Calculated properties

r²SCAN run on Al3Ti in I4/mmm, free-standing [001] NW (diameter 0.75 nm), D0₂₂ phase, 24 atoms per 1D unit cell, Al18Ti6 (remark: partly reconstructed from the ideal cut; magnetic here, unlike the bulk, perhaps spuriously) finished: electronic DOS per atom at the Fermi energy (smearing applied, Fermi energy in the bandgap) = 0.115 states/(eV atom)
RPBE-D3//r2SCAN+rVV10 run on HBr adsorbed on fluorinated bixbyite Y2O3(111), with 9.3 F per nm², coverage 0.52 per nm², intact (remark: not checked against measurements; partly dissociated, with a bond stretched by over 18%; one of several forms of this termination; at best metastable, as a reacted form is lower in r2SCAN+rVV10; a bond of the surface opens) finished: binding energy to the surface (negative if bound) = -0.31 eV